We ran r2SCAN on O-vacancy defect near the interface between Al2O3 and Al0.25Ga0.75N(0001) (2.7 Å into amorphous Al2O3 from interface 1 (Ga face, (0001), of Al0.25Ga0.75N), site bonded to 4 Al) (remark: one site in one model; includes a wider rearrangement of the stack; not converged with the cell's size; a lower structure may be missing; the same calculation in HSE06 missed its lab check) and found that its Fermi level position above the Al0.25Ga0.75N VBM where the stable charge state changes between +2 and 0 is 2.88 eV.
When an N vacancy near the interface of Si3N4 on the polar faces of Al0.25Ga0.75N (5.3 Å into the amorphous Si3N4 from interface 2, the N face, (000-1), of Al0.25Ga0.75N against Si3N4, at a site bonded to 3 Si) is calculated with HSE06 (remark: one site in one model; a metastable level; a lower state of another sort isn't counted; this method missed its lab check), the Fermi level position above the Al0.25Ga0.75N VBM where the stable charge state changes between 0 and -1 is 2.88 eV, the E_CBM(Al0.25Ga0.75N) − ε(0/-1) is 0.84 eV, the 0/-1 trap level above the valence band edge of amorphous Si3N4 is 2.18 eV and the (0/-1) charge transition level below the CBM of amorphous Si3N4 is 2.27 eV.